{"formula": "Rb2CuHgBr6", "sg": "P-1, #2", "xc": "r2SCAN+rVV10", "V/N [Å^3/atom]": 30.4}
{"formula": "NaSbBr6", "sg": "R3", "xc": "r2SCAN+rVV10", "ρ [g cm⁻³]": 4.11, "energy relative to competing phases [meV/atom]": -18, "E_coh per atom [eV per atom]": 2.40}
{"formula": "Ce3Au4Si4", "sg": "Immm, #71", "xc": "r2SCAN", "calculated energy band gap [eV]": 0.00}
{"formula": "Se18Br2", "sg": "C2", "xc": "r2SCAN+rVV10", "ρ [g cm⁻³]": 4.77, "energy relative to competing phases [meV/atom]": 13, "E_coh per atom [eV per atom]": 2.59}
{"formula": "BaAlF5", "sg": "Immm, #71", "xc": "r2SCAN", "ρ [g cm⁻³]": 4.62, "energy relative to competing phases [meV/atom]": 94, "E_coh per atom [eV per atom]": 5.41, "experiment": "BaAlF5 (α, orthorhombic, P212121): density 4.53 g/cm³ (powder)"}
{"formula": "Li8La2Mg9", "sg": "R-3m, #166", "xc": "r2SCAN", "formation energy [eV per atom]": -0.03}
{"formula": "K3CaMgSbO6", "sg": "C2, #5", "xc": "HSE06", "calculated direct band gap [eV]": 4.93}
{"formula": "Cs5SbS4", "sg": "P1, #1", "xc": "r2SCAN+rVV10", "magnetization M [μ_B/atom]": 0.00}
{"formula": "RuO2", "sg": "P42/mnm", "xc": "r2SCAN", "current spin polarization along the optimal direction [%]": 2, "largest altermagnetic splitting between spin-up and spin-down bands [eV]": 0.70, "average altermagnetic spin splitting [eV]": 0.141, "stabilization energy of the best altermagnetic state over the best non-altermagnetic state [meV per magnetic atom]": 24.4}
{"formula": "Ir2TeI4", "sg": "P-1", "xc": "HSE06", "calculated direct band gap [eV]": 1.98}
{"formula": "LaBiCu2S4", "sg": "P21", "xc": "PBE", "V/N [Å^3/atom]": 21.1}
{"formula": "LaTeI", "sg": "Pnma", "case": "no spin", "xc": "r2SCAN+rVV10", "calculated direct band gap [eV]": 1.77}
{"formula": "KMn2CuSb2", "sg": "I41md, #109", "xc": "r2SCAN", "largest atomic magnetic moment [Bohr magnetons]": 4.22, "volume magnetization μ0M [T]": 0.00, "energy of the lowest non-ferromagnetic order relative to the ferromagnetic state [meV per magnetic atom]": -292}
{"formula": "NaSrCl3", "sg": "R-3", "xc": "r2SCAN", "r2SCAN electronic dielectric constant": 2.48}
{"formula": "PaRhZn", "sg": "P-6m2", "xc": "r2SCAN", "magnetization M [μ_B/atom]": 0.00}
{"formula": "Cr2Mn2Ge2C", "sg": "I4/mmm, #139", "xc": "r2SCAN+rVV10", "formation energy [eV per atom]": -0.08}